Computed values

With HSE06 on r2SCAN geometries, we obtain for an O atom (bonded to 1 In, 1 Ga and 2 Zn at 1.84 to 2.34 Å) in amorphous InGaZnO4 with a low mass density of 5.53 g cm⁻³ (quenched sample no. 2, free of defects) (remark: such values missed their lab check; a learned potential made the glass) a quadrupole coupling C_Q of ¹⁷O of 3.77 MHz.